Task: estimate the rev-vdW-DF2//r2SCAN+rVV10 result for N2 adsorbed on hydroxylated hexagonal La2O3(0001) with 10.0 OH per nm² (associative (non-dissociative) adsorption at 0.83 nm⁻²) (remark: not checked against measurements; one of several forms of this termination; the surface is metastable, as it has a lower form).
Answer: adsorption energy E_ads (negative = exothermic) -0.15 eV

Q: What does r2SCAN+rVV10 give for Zn and Ti co-doped wurtzite Al0.75Sc0.25N (8.33% and 8.33% of cation sites, respectively) (cell and ions relaxed to zero stress, single Al28Sc12Ti4Zn4N48 SQS cell)?
A: The CN_eff(Zn) is 3.9, the average length of bonds to Zn is 2.047 angstrom, the CN_eff(N) is 3.8 and the average length of bonds to N is 1.940 angstrom.

Task: estimate the RPBE//rev-vdW-DF2 result for the reaction PtI* → Pt* + I* on Si-terminated PtSi(011) (axes b < a < c).
Answer: activation barrier relative to the adsorbed reactant 0.61 eV

Task: estimate the r2SCAN result for the ISF lying in the (111) plane of BN (space group F-43m) (ε_⊥ = −3% (tension positive), energies as enthalpies at the resulting constant normal stress) (remark: not checked against measurements).
Answer: planar fault energy 341 mJ/m²

Q: What does ωB97M-V/C-PCM//B3LYP-D4 give for NH2OH-induced Ta-O bond rupture in the TaO(OH)2-OTaO(OH)2 cluster model of Ta2O5 in aqueous media with the reagent's O as the donor atom (extra explicit waters: 3, etchant: 1 M, path: new group binds to the metal first) (remark: this method missed its lab check; the metal has fewer neighbors than in many solids, so may react far more easily than its film; the metal may hold too few waters; ωB97M-V's barriers on metals are below measured ones; forms with a further bridge, which can be much lower, were left out)?
A: The overall free-energy barrier ΔG‡ (25 °C, largest climb from the reactants or any earlier minimum) is 76.9 kJ mol⁻¹ and the log10 k (Eyring, per bond, k in s⁻¹, 25 °C, 1 M etchant) is -0.7.

Task: estimate the harmonic transition-state theory on RPBE//rev-vdW-DF2 result for the reaction CH3OH* + Cl* → CH3O* + HCl* on Ir(111) precovered with 7.8 Cl per nm² (1.03 nm² cell) (remark: the layer rearranges into a higher form than its reference, and a lower one may exist; the barrier may be too high, as the path starts above the reactants' lowest state; the search may have missed a lower arrangement of the layer).
Answer: log10 of the forward rate constant in s⁻¹ at 200 °C, per site at unit coverages 3.5, log10 of the forward rate constant in s⁻¹ at 300 °C, per site at unit coverages 5.2, log10 of the forward rate constant in s⁻¹ at 400 °C, per site at unit coverages 6.4 and log10(k_rev/s⁻¹) at 300 °C, per site at unit coverages 6.9

Task: estimate the PBE0-D3(BJ)/SMD//B3LYP-D4 result for the ring opening of Si(OH)2O(SiH2O) (a cluster model for strained SiO2) by H3PO4 in water at the Si–O bond of Si(OH)2-O (explicit solvation by 3 further H2O, 1 mol dm⁻³ etchant, by an associative mechanism) (remark: this method missed its lab check; the change with temperature is unreliable).
Answer: log10 k (Eyring, per bond, k in s⁻¹, 80 °C, 1 M etchant) 8.0 and log10 k (Eyring, per bond, k in s⁻¹, 160 °C, 1 M etchant) 7.0

Task: estimate the LAK on r2SCAN geometries result for an O atom (bonded to 2 In and 1 Zn; to 2 In and 2 Zn without the defect; 2.43 Å from the defect) at an O vacancy holding one H (charge +1; as H on metal; the missing O was bonded to 4 In; nearest metals In at 1.9 Å, In at 2.3 Å, In at 2.3 Å, In at 2.4 Å and In at 3.8 Å) in amorphous InGaZnO_x (In/Ga/Zn molar ratio 5/1/6) (remark: such values missed their lab check; a learned potential made the glass).
Answer: ¹⁷O QCC (C_Q) 4.44 MHz